{"compound": "HfSiC2", "space_group": "P63mc", "method": "DFT (PBEsol)", "θD^el [K]": 393.7}
{"compound": "ordered AlP0.25As0.75", "space_group": "Pmm2", "method": "MACE-MPA-0+D3(BJ) (machine-learned potential)", "θD^el [K]": 389.5}
{"compound": "indium gallium phosphide (In2GaP3)", "space_group": "P3m1", "method": "DFT (PBEsol)", "θD^el [K]": 326.1}
{"compound": "ZnSiSb2", "space_group": "R3m", "method": "DFT (PBE)", "θD^el [K]": 209.6}
{"compound": "Al2PSb", "space_group": "P-4m2", "method": "DFT (PBEsol)", "θD^el [K]": 365.7}
{"compound": "HfTaC2", "space_group": "P4/mmm", "method": "DFT (PBEsol)", "θD^el [K]": 587.5}
{"compound": "InGaNAs", "space_group": "R3m", "method": "DFT-LDA", "θD^el [K]": 323.1}
{"compound": "germanium diselenide", "space_group": "I-42d", "method": "DFT (PBE)", "θD^el [K]": 164.0}
{"compound": "calcium magnesium antimonide (CaMg2Sb2)", "space_group": "P-3m1", "system": "cell parameters taken from CaMg2Bi2", "method": "r2SCAN+D4", "θD^el [K]": 284.4}
{"compound": "In4P2AsSb", "space_group": "Pm", "method": "PET-OMat-S (machine-learned potential)", "θD^el [K]": 240.4}
{"compound": "wurtzite AlP", "space_group": "P63mc", "method": "r2SCAN+D3(BJ)", "θD^el [K]": 557.5, "expt.": "AlP (F-43m): Debye temperature 687 K (300 K)"}
{"compound": "GaAlP2", "space_group": "P3m1", "method": "DFT (PBE)", "θD^el [K]": 467.4}
{"compound": "CsMnSb", "space_group": "P4/nmm", "method": "DFT (PBEsol)", "θD^el [K]": 159.3}
{"compound": "lithium bismuth arsenide (Li6BiAs)", "space_group": "P4/mmm", "method": "r2SCAN meta-GGA", "θD^el [K]": 340.9}
{"compound": "Ti2N2O", "space_group": "Cmc21", "method": "DFT (PBEsol)", "θD^el [K]": 415.3}
{"compound": "indium scandium oxide (InScO3)", "space_group": "R3c", "method": "DFT (PBE)", "θD^el [K]": 505.2}
{"compound": "CsLaTe2", "space_group": "R-3m", "method": "DFT-LDA", "θD^el [K]": 170.9}
{"compound": "GaAlAsSb", "space_group": "Pmm2", "method": "DFT (PBEsol)", "θD^el [K]": 301.2}
{"compound": "Ga6N5As", "space_group": "Cm", "method": "PET-OMat-S (machine-learned potential)", "θD^el [K]": 500.0}
{"compound": "Sn2Si4C5Ge", "space_group": "Pm", "method": "PET-OMat-S (machine-learned potential)", "θD^el [K]": 626.0}
{"compound": "Ni3Pd", "space_group": "P63/mmc", "method": "MEAM (force field)", "θD^el [K]": 410.8}
{"compound": "HfMn intermetallic", "space_group": "Pm-3m", "method": "DFT (PBE)", "θD^el [K]": 306.1}
{"compound": "Ge2Si", "space_group": "C2/m", "method": "PET-OMAD-S (machine-learned potential)", "θD^el [K]": 371.6}
{"compound": "zinc manganese telluride (ZnMnTe2)", "space_group": "Pmmm", "method": "PET-OMat-S (machine-learned potential)", "θD^el [K]": 222.4}
{"compound": "cesium gold oxide (CsAu3O2)", "space_group": "P-3m1", "method": "PBEsol+U", "remark": "doubtful: it relaxed to a cell whose proportions differ from the given one's by over 8%", "θD^el [K]": 103.9}
{"compound": "titanium", "space_group": "P6/mmm", "method": "GFN1-xTB (tight binding)", "θD^el [K]": 399.9, "expt.": "Ti (hcp, P63/mmc): Debye temperature 420 K (determined near 4 K)"}
{"compound": "W2TeO9", "space_group": "Cmmm", "method": "DFT (PBE)", "θD^el [K]": 579.1}
{"compound": "CdCu3S3Se", "space_group": "Amm2", "method": "DFT (PBE)", "θD^el [K]": 211.3}
{"compound": "HfWSiGe", "space_group": "Pmmm", "method": "MACE-MPA-0 (machine-learned potential)", "θD^el [K]": 297.3}
{"compound": "In3PAs2", "space_group": "Imm2", "method": "GFN1-xTB (tight binding)", "θD^el [K]": 196.7}
{"compound": "In3ScN4", "space_group": "P3m1", "method": "r2SCAN meta-GGA", "θD^el [K]": 402.3}
{"compound": "ordered Ga0.75Al0.25N", "space_group": "Pm", "method": "GFN1-xTB (tight binding)", "θD^el [K]": 468.1}